Crystal & Case & Method & Remark & Minimum segregation energy over all sites, relative to the most stable bulk Cu site (negative if bound) [eV] \\
\hline
C at the Σ3 (111)[1-10] symmetric tilt grain boundary (coherent twin) in fcc Cu & 1.51 solute atoms per nm² & RPBE & the same calculation in r2SCAN missed its lab check; the solute's site lies off the boundary plane & -0.03 \\